First-principles data

compound & symmetry & system & method & remark & result \\
\hline
wurtzite ZnO & P63mc & Ag on Zn's site next to a vacancy of Zn, net spin 1 μB at charge -2 and 0 μB at charge -3 & HSE & the pair isn't bound at some charges; such values missed their lab check & ΔE_rel at q = -2, initial geometry q = -3 1.04 eV; Huang-Rhys parameter for charge state -2, from the relaxed geometry of charge state -3 48; effective harmonic phonon energy of the q = -2 potential energy curve in the -2/-3 configuration coordinate diagram 18 meV; ΔE_rel at q = -3, initial geometry q = -2 0.95 eV; Huang-Rhys parameter for charge state -3, from the relaxed geometry of charge state -2 35; effective harmonic phonon energy of the q = -3 potential energy curve in the -2/-3 configuration coordinate diagram 23 meV \\
wurtzite gallium(III) nitride & - & defect pair of As at the N position and a missing N atom, N↑ − N↓ equivalent to 1 μB at q = +2 and 0 μB at q = +1 & r²SCAN & one charge is never the lowest (negative U); one charge would lose its carrier to a band; from an extrapolated curve; such values missed their lab check & ΔE_rel at q = +2, initial geometry q = +1 0.48 eV; Huang-Rhys parameter for charge state +2, from the relaxed geometry of charge state +1 19 \\
α-quartz silicon dioxide & P3₂21, #154 & defect pair of B at the Si position and Ge at the Si position, N↑ − N↓ equivalent to 1 μB at q = 0 and 0 μB at q = -1 & HISS & such values missed their lab check & ΔE_rel at q = 0, initial geometry q = -1 1.53 eV; Huang-Rhys parameter for charge state 0, from the relaxed geometry of charge state -1 47; effective harmonic phonon energy of the q = 0 potential energy curve in the 0/-1 configuration coordinate diagram 27 meV; ΔE_rel at q = -1, initial geometry q = 0 2.51 eV; Huang-Rhys parameter for charge state -1, from the relaxed geometry of charge state 0 38; effective harmonic phonon energy of the q = -1 potential energy curve in the 0/-1 configuration coordinate diagram 62 meV \\
3C-carborundum & - & Zn at the Si position, N↑ − N↓ equivalent to 2 μB at q = 0 and 1 μB at q = -1 & HSE & such values missed their lab check & ΔE_rel at q = 0, initial geometry q = -1 0.30 eV; Huang-Rhys parameter for charge state 0, from the relaxed geometry of charge state -1 5.6; effective harmonic phonon energy of the q = 0 potential energy curve in the 0/-1 configuration coordinate diagram 45 meV; ΔE_rel at q = -1, initial geometry q = 0 0.31 eV; Huang-Rhys parameter for charge state -1, from the relaxed geometry of charge state 0 5.2; effective harmonic phonon energy of the q = -1 potential energy curve in the 0/-1 configuration coordinate diagram 51 meV \\
alpha-aluminium oxide & R-3c, #167 & interstitial Al, spin magnetic moments of 0 and 1 μB in charge states -1 and -2, respectively, metastable in charge state -1 & r²SCAN & a lower electronic state was found; from an extrapolated curve; such values missed their lab check & ΔE_rel at q = -2, initial geometry q = -1 2.42 eV; Huang-Rhys parameter for charge state -2, from the relaxed geometry of charge state -1 42 \\
magnesia & Fm-3m, #225 & Co at the Mg position, N↑ − N↓ equivalent to 3 μB at q = 0 and 2 μB at q = -1 & r²SCAN & such values missed their lab check & ΔE_rel at q = 0, initial geometry q = -1 1.17 eV; Huang-Rhys parameter for charge state 0, from the relaxed geometry of charge state -1 15; effective harmonic phonon energy of the q = 0 potential energy curve in the 0/-1 configuration coordinate diagram 72 meV; ΔE_rel at q = -1, initial geometry q = 0 1.16 eV; Huang-Rhys parameter for charge state -1, from the relaxed geometry of charge state 0 15; effective harmonic phonon energy of the q = -1 potential energy curve in the 0/-1 configuration coordinate diagram 71 meV \\
zincblende gallium(III) arsenide & F-43m, #216 & C in an interstitial position, spin magnetic moments of 1 and 2 μB in charge states +1 and 0, respectively, metastable in charge state +1 & HSE & the spin is unsure; such values missed their lab check & ΔE_rel at q = +1, initial geometry q = 0 0.14 eV; Huang-Rhys parameter for charge state +1, from the relaxed geometry of charge state 0 6.7; effective harmonic phonon energy of the q = +1 potential energy curve in the +1/0 configuration coordinate diagram 20 meV; ΔE_rel at q = 0, initial geometry q = +1 0.16 eV; Huang-Rhys parameter for charge state 0, from the relaxed geometry of charge state +1 7.1; effective harmonic phonon energy of the q = 0 potential energy curve in the +1/0 configuration coordinate diagram 21 meV \\
HfO2 & Pca21 & Si on Hf's site, net spin 0 μB at charge 0 and 1 μB at charge -1, in a metastable form at charge 0 & DD-r²SCAN & from an extrapolated curve; such values missed their lab check & ΔE_rel at q = -1, initial geometry q = 0 2.07 eV; Huang-Rhys parameter for charge state -1, from the relaxed geometry of charge state 0 71 \\
rutile titania & P4₂/mnm, #136 & Re at the Ti position, spin magnetic moments of 1 and 2 μB in charge states +2 and +1, respectively, metastable in charge state +1 & HSE & depends on the cell's size; such values missed their lab check & ΔE_rel at q = +2, initial geometry q = +1 0.89 eV; Huang-Rhys parameter for charge state +2, from the relaxed geometry of charge state +1 19; effective harmonic phonon energy of the q = +2 potential energy curve in the +2/+1 configuration coordinate diagram 39 meV; ΔE_rel at q = +1, initial geometry q = +2 0.84 eV; Huang-Rhys parameter for charge state +1, from the relaxed geometry of charge state +2 19; effective harmonic phonon energy of the q = +1 potential energy curve in the +2/+1 configuration coordinate diagram 37 meV \\
zincblende indium(III) phosphide & F-43m, #216 & Os at the In position, N↑ − N↓ equivalent to 0 μB at q = +1 and 1 μB at q = 0 & HISS & such values missed their lab check & ΔE_rel at q = +1, initial geometry q = 0 0.21 eV; Huang-Rhys parameter for charge state +1, from the relaxed geometry of charge state 0 12; effective harmonic phonon energy of the q = +1 potential energy curve in the +1/0 configuration coordinate diagram 16 meV; ΔE_rel at q = 0, initial geometry q = +1 0.21 eV; Huang-Rhys parameter for charge state 0, from the relaxed geometry of charge state +1 12; effective harmonic phonon energy of the q = 0 potential energy curve in the +1/0 configuration coordinate diagram 16 meV \\
bixbyite indium sesquioxide & Ia-3, #206 & Mn at the In position, In site surrounded by 6 O atoms averaging 2.19 Å away, m_tot(q = +1) = 3 μB, m_tot(q = 0) = 4 μB, q = +1 not in its ground-state configuration & HISS & such values missed their lab check & ΔE_rel at q = +1, initial geometry q = 0 1.25 eV; Huang-Rhys parameter for charge state +1, from the relaxed geometry of charge state 0 27; effective harmonic phonon energy of the q = +1 potential energy curve in the +1/0 configuration coordinate diagram 42 meV; ΔE_rel at q = 0, initial geometry q = +1 1.59 eV; Huang-Rhys parameter for charge state 0, from the relaxed geometry of charge state +1 41; effective harmonic phonon energy of the q = 0 potential energy curve in the +1/0 configuration coordinate diagram 36 meV \\
cassiterite (stannic oxide) & - & Fe at the Sn position, N↑ − N↓ equivalent to 4 μB at q = 0 and 5 μB at q = -1 & DD-r²SCAN & such values missed their lab check & ΔE_rel at q = 0, initial geometry q = -1 0.79 eV; Huang-Rhys parameter for charge state 0, from the relaxed geometry of charge state -1 15; effective harmonic phonon energy of the q = 0 potential energy curve in the 0/-1 configuration coordinate diagram 44 meV; ΔE_rel at q = -1, initial geometry q = 0 1.01 eV; Huang-Rhys parameter for charge state -1, from the relaxed geometry of charge state 0 18; effective harmonic phonon energy of the q = -1 potential energy curve in the 0/-1 configuration coordinate diagram 49 meV \\